Q: What does PBEsol give for La2NiAu2 (C2/m)?
A: The volume per atom is 23.3 Å³ per atom.

Task: estimate the rev-vdW-DF2 result for a 2D sheet of MoSeTe (P6$_{3}$mc) (1L nanosheet) (remark: doubtful).
Answer: ionisation energy 5.72 eV

Q: What does HSE06 give for the Ir$_{4}$Zn$_{5}$ (110) surface (I4/mmm) (thickness t = 11.2 Å) (remark: doubtful: it includes the strain energy of another functional's geometry)?
A: The γ$_{surf}$ is 2.41 J/m^2.

Task: estimate the PET-OMAD-S (machine-learned potential) result for Sn6Ge2Te5Se3 (Immm) (remark: doubtful: the cell and its end members may not have kept one structure).
Answer: mixing energy relative to Sn$_{3}$GeTe$_{4}$ and Sn$_{3}$GeSe$_{4}$ in the P4/mmm structure 12.29 meV/atom